{"formula": "YSiB", "sg": "P-6m2", "xc": "r2SCAN", "magnetic moment [μB per atom]": 0.00}